DFT results

With rev-vdW-DF2, we obtain for the band of the O-H stretch of weakly hydrogen-bonded OH bonded to Si (the lower in wavenumber of 2 such; one mode per cell) at the reacting site after the step Hf-O-H* + HfCl4 → Hf-O-HfCl3* + HCl (earlier: HfCl4 binds at O-H and loses Cl as HCl, then H2O replaces the grafted group's Cl with OH, releasing HCl (three times)) on α-cristobalite SiO2(101) with a single-silanol density of 4.9 nm⁻² (1.6 nm² supercell) (remark: not checked against measurements; the product may have lower forms) a surface-normal component of the infrared intensity per cell of 170 km/mol. With PBEsol, we obtain for the band of the antisymmetric Ge-H stretch of GeH3 bonded to Ge (one mode per cell) at the reacting site before the step GeH3* → GeH* + H2(g) (at two bonded surface atoms (Ge-GeH3 and Ge-H)) on Si(110) covered with hydrogen except at the reacting site (1.3 nm² supercell) (remark: not checked against measurements; rough, from few k-points) an infrared intensity per cell, sum of the two in-plane polarizations of 170 km/mol.